Compound & Symmetry & Functional & Result \\
\hline
Ga$_5$Cu$_6$Zr$_3$ & Immm, No. 71 & r²SCAN & NN Cu–Ga separation 2.38 Å; NN Zr–Cu separation 2.86 Å \\
ordered Y$_5$Ge$_{1.5}$Si$_{1.5}$ & P-62m, No. 189 & r²SCAN & NN Y–Si separation 2.91 Å; NN Y–Ge separation 2.92 Å \\
ScTi5Ru6 & Immm & r²SCAN & NN Ti–Ru separation 2.62 Å; NN Sc–Ru separation 2.70 Å \\
CdTl$_2$Br$_2$Cl$_2$ & Ama2, No. 40 & r2SCAN+rVV10 & NN Cd–Cl separation 2.48 Å; NN Cd–Br separation 2.60 Å; NN Tl–Cl separation 3.10 Å \\
Ni$_5$As$_4$ & C2/m, No. 12 & r²SCAN & NN Ni–As separation 2.29 Å \\
ScSeO$_3$Br & Pnma, No. 62 & r²SCAN & NN Se–O separation 1.68 Å; NN Sc–O separation 2.04 Å; NN Sc–Br separation 2.76 Å \\
Y4Pt2O & P21/m & r²SCAN & NN Y–O separation 2.20 Å; NN Y–Pt separation 2.82 Å \\
ordered Ta$_{0.5}$Nb$_{0.5}$B$_2$ & Immm, No. 71 & r²SCAN & B–B nearest-neighbor distance 1.79 Å; NN Nb–B separation 2.44 Å; NN Ta–B separation 2.44 Å \\
Ba2Pd4GaGe3 & P-4m2 & r²SCAN & NN Pd–Ge separation 2.56 Å; NN Pd–Ga separation 2.60 Å; NN Ba–Ga separation 3.42 Å \\
C$_6$H$_{14}$N$_4$O$_8$S$_2$ & Cc, No. 9 & r2SCAN+rVV10 & NN H–N separation 1.01 Å; NN H–O separation 1.06 Å; NN C–H separation 1.08 Å; NN C–N separation 1.37 Å; NN O–S separation 1.45 Å \\
Sr2NbMoO6 & P21/c & r2SCAN+U & NN Nb–O separation 1.99 Å; NN Mo–O separation 2.10 Å; NN Sr–O separation 2.55 Å \\
CaPu2Te4 & I-42d & r2SCAN+rVV10 & NN Ca–Te separation 3.16 Å; NN Pu–Te separation 3.16 Å \\
LiCu3MnSe4 & P-43m & r²SCAN & NN Mn–Se separation 2.41 Å; NN Cu–Se separation 2.44 Å; NN Li–Se separation 2.50 Å \\
SnNbP$_3$O$_{12}$ & R3c, No. 161 & r²SCAN & NN P–O separation 1.51 Å; NN Nb–O separation 1.94 Å; NN Sn–O separation 2.01 Å \\
InAg$_3$Ba$_3$Te$_6$ & Cmc2$_1$, No. 36 & r2SCAN+rVV10 & NN In–Te separation 2.78 Å; NN Ag–Te separation 2.80 Å; Ag–Ag nearest-neighbor distance 2.88 Å; NN Ba–Te separation 3.46 Å \\
Ta2CuGa3 & P63/mmc & r²SCAN & NN Cu–Ga separation 2.48 Å; Ga–Ga nearest-neighbor distance 2.48 Å; NN Ta–Ga separation 2.89 Å \\
Ti$_4$ZrSr$_5$O$_{15}$ & P4/mmm, No. 123 & r²SCAN & NN Ti–O separation 1.92 Å; NN Zr–O separation 1.98 Å; NN Sr–O separation 2.75 Å \\
BiGaSr$_3$ & C2/m, No. 12 & r2SCAN+rVV10 & Ga–Ga nearest-neighbor distance 2.81 Å; NN Sr–Ga separation 3.15 Å; NN Sr–Bi separation 3.36 Å \\
Ni9Cu2Zn & P4/mmm & r²SCAN & NN Ni–Cu separation 2.47 Å; Ni–Ni nearest-neighbor distance 2.47 Å; NN Ni–Zn separation 2.48 Å \\
Cu$_2$Sr$_3$O$_4$I$_2$ & I4/mmm, No. 139 & r2SCAN+U+rVV10 & NN Cu–O separation 1.99 Å; NN Sr–O separation 2.57 Å; NN Sr–I separation 3.32 Å \\
SrRhF6 & R-3 & r²SCAN & NN Rh–F separation 1.92 Å; NN Sr–F separation 2.68 Å \\
Mg$_2$Ca$_3$ & Fdd2, No. 43 & r²SCAN & NN Ca–Mg separation 3.41 Å \\
Cs2TlIrI6 & Fm-3m & r2SCAN+rVV10 & NN Ir–I separation 2.68 Å; NN Tl–I separation 3.22 Å; NN Cs–I separation 4.19 Å \\
ordered Mg$_{1.5}$Zn$_{0.5}$Ag$_3$ & P2$_1$/m, No. 11 & r²SCAN & NN Ag–Zn separation 2.69 Å; NN Mg–Ag separation 2.76 Å; Ag–Ag nearest-neighbor distance 2.82 Å \\